Computed values

1. Sc3MnCo2 (space group P4/mmm): DFT (r2SCAN) nearest neighbours (Sc–Co) 2.68 Å, nearest neighbours (Sc–Mn) 2.98 Å
2. orthorhombic CsPu₃O₉ (space group Cmmm): DFT (r2SCAN) nearest neighbours (Pu–O) 1.95 Å, nearest neighbours (Cs–O) 3.48 Å
3. orthorhombic LiMnPu₂O₈ (space group Cmmm): DFT (r2SCAN) nearest neighbours (Mn–O) 1.85 Å, nearest neighbours (Pu–O) 1.91 Å, nearest neighbours (Li–O) 1.96 Å
4. monoclinic Cs₈Au₃Br₄ (space group C2/m): r2SCAN+rVV10 nearest neighbours (Cs–Br) 3.58 Å, nearest neighbours (Cs–Au) 3.59 Å
5. triclinic Bi₇O₄(PO₄)₄ (space group P1̄): DFT (r2SCAN) nearest neighbours (P–O) 1.53 Å, nearest neighbours (Bi–O) 2.19 Å
6. orthorhombic Ca₄BiSe₂ (space group Cmcm): r2SCAN+rVV10 nearest neighbours (Ca–Se) 2.86 Å, nearest neighbours (Ca–Bi) 3.18 Å
7. tetragonal La₄Mg₃Al (space group P4/mmm): DFT (r2SCAN) nearest neighbours (La–Al) 3.30 Å, nearest neighbours (La–Mg) 3.42 Å
8. monoclinic La₄SnSi₃ (space group Cm): DFT (r2SCAN) nearest neighbours (Si–Si) 2.50 Å, nearest neighbours (Sn–Si) 2.71 Å, nearest neighbours (La–Si) 3.10 Å
9. tetragonal RbEuTiO₄ (space group P4/nmm): DFT (r2SCAN) nearest neighbours (Ti–O) 1.75 Å, nearest neighbours (Eu–O) 2.21 Å, nearest neighbours (Rb–O) 2.77 Å